Calculated properties

formula  symmetry  functional  result  experiment
HgIr2S4  Fd-3m  r²SCAN  volume 19.2 Å³/atom  -
Br6K2Mn  P21/c  HSE06  computed band gap 0.85 eV  -
Cl6NdPr  P-6  r²SCAN+rVV10  distance to the next valence band 0.00 eV  -
AgIr3La2Sb4  P-4m2  r²SCAN  volume 22.6 Å³/atom  -
FeMnRh14  P4/mmm  r²SCAN  formation energy -0.07 eV/atom  -
Ru2Te2Y5  Cmce  r²SCAN+rVV10  nearest neighbours (Ru–Ru) 2.59 Å; nearest neighbours (Y–Ru) 2.90 Å; nearest neighbours (Y–Te) 3.20 Å  -
CuSn2Sr  Cmcm  r²SCAN  mean Bader charge (Sr) 1.39 e; mean Bader charge (Cu) -0.43 e; mean Bader charge (Sn) -0.48 e  -
Al3Cu5  Cmmm  r²SCAN  shear modulus 52.7 GPa; Young's modulus 141 GPa; Poisson ratio 0.34; density 6.64 g/cm³; hydrostatic bulk modulus 144 GPa; universal anisotropy index 8.7  -
Sr2FeGaO5  Cmc21  r²SCAN+U  electron mass (along a) 2.6 m_e; electron mass (along c) 6.9 m_e  -
Si2Y3Zn9  Immm  r²SCAN  interband ε2 (3 eV) 17; interband ε2 (5 eV) 7.9  -
Ga2Se3  P6122  r²SCAN+rVV10  energy above hull 34 meV/atom; cohesive energy 3.49 eV/atom; density 5.04 g/cm³  Ga2Se3 (phase not stated): cohesive energy = 3.37 eV per atom (heats of formation)
Ce3Li3Se8U  R-3m  r²SCAN+rVV10  electron effective mass 6.10 m_e  -
CoRh  P-6m2  r²SCAN  computed band gap 0.00 eV  -
Co3Rh  P63/mmc  r²SCAN  permittivity at 633 nm (ε1) -8.3; permittivity at 633 nm (ε2) 41  -
CdHg4Sc3  R-3m  r²SCAN  width of hyperbolic range 0.00 eV; mean interband ε2 from 800 to 2500 nm 40  -
La3Pd2Sn4  C2/m  r²SCAN  permittivity at 633 nm (ε1) 4.2; permittivity at 633 nm (ε2) 18  -